| Compound | Symmetry | System | Method | Remark | Result | experiment |
|---|---|---|---|---|---|---|
| ScO2 | #12 | - | hybrid DFT (HSE06) | - | computed direct band gap 5.407 eV | - |
| AuBa2Sb | - | (110) film, thickness t ≈ 12 Å (ordered-cell indices), Bi substitution at the outermost Sb sites | sX-LDA | - | computed direct band gap 0.660 eV | - |
| (11-20)-oriented CdPb3S2Se2 surface | #166 | 8.3-Å-thick slab | hybrid DFT (HSE06) | - | computed direct band gap 2.129 eV | - |
| (11-20)-oriented AlGa2BAs4 surface | #160 | 9.6-Å-thick slab | hybrid DFT (HSE06) | - | computed direct band gap 1.487 eV | - |
| (001)-oriented TlK2Br3 surface | #71 | 13.9-Å-thick slab | DFT (PBEsol) | - | computed direct band gap 3.437 eV | - |
| CsBr | #194 | - | rMS-RPBEl | - | computed direct band gap 4.947 eV | CsBr (CsCl type, Pm-3m): band gap = 7.3 eV (mostly low-temperature values) |
| (100)-oriented ScSr2O3F surface | #129 | 10.1-Å-thick slab | r2SCAN+D3(BJ)-ATM | - | computed direct band gap 3.566 eV | - |
| Sc2SbBi | Pbcm | (010) surface, 3.6 Å film | sX-LDA | - | computed direct band gap 0.689 eV | - |
| LaBaS2F | #129 | - | hybrid DFT (HSE06) | - | computed direct band gap 1.327 eV | - |
| SrCuBi | P63/mmc | (11-20) surface, 6.9 Å film | HSE12 | - | computed direct band gap 0.735 eV | - |
| (11-20)-oriented GaIn3PAs3 surface | #156 | 8.4-Å-thick slab | HISS | - | computed direct band gap 2.180 eV | - |
| ZrMgN2 | - | (001) film, film thickness ca. 11 Å, Miller–Bravais indices {11-20} in the underlying hexagonal lattice | HSEsol | - | computed direct band gap 2.547 eV | - |
| Pb5S2SeTe2 | Imm2 | (010) surface, 6.2 Å film | hybrid DFT (HSE06) | - | computed direct band gap 1.823 eV | - |
| (010)-oriented WBaN3 surface | #12 | 7.7-Å-thick slab | r2SCAN+D3(BJ)+SOC | - | computed direct band gap 1.242 eV | - |
| (001)-oriented scheelite-type RbO4I surface | - | 12.9-Å-thick slab | BLYP | - | computed direct band gap 2.884 eV | - |
| (010)-oriented SnAgScS3 surface | #63 | 20.5-Å-thick slab | GAM | - | computed direct band gap 1.567 eV | - |
| PtZrSe2Te2 | #8 | sheet, 1-layer slab | HSE06+D3(BJ) | - | computed direct band gap 1.176 eV | - |
| (11-20)-oriented Zn4KP3 surface | #166 | 8.0-Å-thick slab | hybrid DFT (HSE06) | - | computed direct band gap 1.842 eV | - |
| (100)-oriented ordered AlAs0.2Sb0.8 surface | #44 | 6.4-Å-thick slab | HSE12s+SOC | - | computed direct band gap 0.650 eV | - |
| (001)-oriented RuLiO3 surface | #62 | 10.0-Å-thick slab | hybrid DFT (HSE06) | doubtful | computed direct band gap 0.457 eV | - |
| (010)-oriented Zn2MgS3 surface | #44 | 5.8-Å-thick slab | hybrid DFT (HSE06) | - | computed direct band gap 3.896 eV | - |
| BiKTe2 | #166 | - | HSE12 | - | computed direct band gap 2.084 eV | - |
| Ga3N2P | P3m1 | (11-20) surface, 6.8 Å film | hybrid DFT (HSE06) | - | computed direct band gap 1.783 eV | - |
| Cs4ZnAs2 | R-3m | - | optB88-vdW | - | computed direct band gap 0.870 eV | - |
| PdMgF6 | #148 | - | hybrid DFT (HSE06) | - | computed direct band gap 4.172 eV | - |
| (100)-oriented AuAgK2S2 surface | #12 | 12.1-Å-thick slab | HSE03 | - | computed direct band gap 2.723 eV | - |
| (11-20)-oriented AuBa2O2I surface | #166 | 6.5-Å-thick slab | rev-vdW-DF2 | - | computed direct band gap 1.685 eV | - |
| (001)-oriented WCa2O5 surface | #5 | 16.1-Å-thick slab | hybrid DFT (HSE06) | - | computed direct band gap 5.229 eV | - |
| (110)-oriented Zn2Cs2STe2 surface | #12 | 12.4-Å-thick slab | HISS+SOC | - | computed direct band gap 3.096 eV | - |
| (11-20)-oriented Sn2SrAs2 surface | #166 | 8.4-Å-thick slab | hybrid DFT (HSE06) | - | computed direct band gap 0.595 eV | - |
| GaAl4P2As3 | R3m | - | hybrid DFT (HSE06) | - | computed direct band gap 2.390 eV; directionally averaged hole effective mass (harmonic mean) 0.270 mₑ | - |
| (010)-oriented SnPb3S4 surface | #12 | 4.1-Å-thick slab | r2SCAN+SOC | - | computed direct band gap 1.666 eV | - |